{"formula": "Li2TiN2", "sg": "P-3m1, trigonal", "xc": "GGA-PBEsol", "remark": "doubtful", "mean electronic dielectric constant ε_∞": 10.22, "isotropically averaged refractive index n(λ → ∞)": 3.198}
{"formula": "VZr2CN2", "sg": "Imm2, orthorhombic", "xc": "TM", "formation energy from the elements [eV atom⁻¹]": -1.29}